Calculated properties

CaVSi4O10 (P4/ncc) was studied in r²SCAN+U, where its density-of-states mass of conduction electrons equals 22 mₑ, its conduction-band effective DOS at room temperature equals 2.6e+21 cm⁻³, its energy of the next same-spin conduction band above the lowest conduction band equals 0.00 eV, its density-of-states mass md* for holes equals 22 mₑ, its valence-band effective DOS at room temperature equals 2.6e+21 cm⁻³ and its spacing between the uppermost valence band and the next one of like spin equals 0.00 eV.
tetragonal Al2Ir2Mg (P4/mbm) was studied in DFT (r2SCAN), where its unscreened Drude ħω_p equals 5.31 eV, its smallest eigenvalue of the unscreened plasma frequency tensor equals 4.68 eV, its lowest plasmon energy equals 20.99 eV, its −ε1/ε2 at 633 nm equals 0.58, its solar absorptivity of the opaque material equals 39 % and its T_lum (film thickness 10 nm) equals 35 %.
orthorhombic La3Ni4P4 (Immm) was studied in DFT (r2SCAN), where its interband ε2 at 0.5 eV equals 47, its interband ε2 at 0.75 eV equals 32, its interband ε2 at 1 eV equals 25, its interband ε2 at 1.25 eV equals 17, its interband ε2 at 1.5 eV equals 20 and its interband ε2 at 2 eV equals 13.
rhombohedral Li8O6Rh (R-3) was studied in DFT (r2SCAN), where its zz component of the Rh electric-field-gradient tensor in its principal axis system equals -18.7 ×10²¹ V/m², its asymmetry parameter η of the Rh EFG tensor equals 0.02, its zz component of the O electric-field-gradient tensor in its principal axis system equals 9.75 ×10²¹ V/m², its asymmetry parameter η of the O EFG tensor equals 0.13, its O quadrupolar coupling constant CQ (absolute value) equals 6.04 MHz and its highest pure quadrupole resonance frequency of oxygen equals 1.81 MHz.
Within hybrid DFT (HSE06), tetragonal Cl2CrF4Rb2 (I4/mmm) is found to have a magnitude of the largest Cr magnetic moment within atomic spheres of 1.64 μ_B.
monoclinic AlNi5 (C2/m) was studied in DFT (r2SCAN), where its per-atom electron population of the occupied Ni(3d) states equals 8.8, its normalized first moment of the occupied Ni 3d projected density of states about EF equals -2.12 eV, its per-atom electron population of the occupied Al(3p) states equals 2.6 and its normalized first moment of the occupied Al 3p projected density of states about EF equals -4.29 eV.
Within r²SCAN+rVV10, orthorhombic PbTe2 (Pnnm) is found to have a per-atom electron population of the occupied Pb(6s) states of 1.9, a band center ε_6s − E_VBM of occupied Pb states of -8.04 eV, a per-atom electron population of the occupied Pb(6p) states of 1.8, a per-atom electron population of the occupied Te(5s) states of 1.8, a band center ε_5s − E_VBM of occupied Te states of -11.43 eV and a per-atom electron population of the occupied Te(5p) states of 4.2.
monoclinic ClCs2I5V (Cm) was studied in r²SCAN+U+rVV10, where its per-atom electron population of the occupied Cl(3p) states equals 5.5 and its normalized first moment of the occupied Cl 3p projected density of states about EF equals -3.04 eV.
Within DFT (r2SCAN), tetragonal Al7AuBa2 (P4mm) is found to have an interband ε2 at 3 eV of 17 and an interband ε2 at 5 eV of 4.7.
SrGaSn (P-6m2) was studied in DFT (r2SCAN), where its calculated energy band gap equals 0.00 eV.
tetragonal F2In2O5Sr3 (I4/mmm) was studied in DFT (r2SCAN), where its electron effective mass m* equals 0.35 mₑ.
Within r²SCAN+rVV10, C6H13Cl2CoN5O4 (P-1) is found to have a nearest-neighbour O–H distance of 0.98 Å, a nearest-neighbour N–H distance of 1.04 Å, a nearest-neighbour C–H distance of 1.08 Å, a N–N nearest-neighbor distance of 1.32 Å, a nearest-neighbour C–N distance of 1.34 Å and a C–C nearest-neighbor distance of 1.38 Å.
Within DFT (r2SCAN), monoclinic La4PtRh (P21/m) is found to have an average volume of lanthanum atoms by Bader partitioning of 27.7 Å3, an average volume of rhodium atoms by Bader partitioning of 32.5 Å3 and an average volume of platinum atoms by Bader partitioning of 35.0 Å3.
Within r²SCAN+SOC, orthorhombic K2Na2Sb2F10·3H2O (Cmcm) is found to have a valence-band spin-splitting energy of 0.00 meV, a spin-splitting parameter α of the valence band of 0.00 eV Å, a conduction-band spin splitting of 0.00 meV and a CB spin-splitting coefficient α of 0.00 eV Å.
Within r²SCAN+rVV10, C9H21Bi (Pc) is found to have an electron effective mass m* of 1.50 mₑ.
tetragonal Ag4CaSr2Zn3 (P-4m2) was studied in DFT (r2SCAN), where its per-atom electron population of the occupied Ag(4d) states equals 9.9, its normalized first moment of the occupied Ag 4d projected density of states about EF equals -5.10 eV, its per-atom electron population of the occupied Zn(3d) states equals 10 and its normalized first moment of the occupied Zn 3d projected density of states about EF equals -7.43 eV.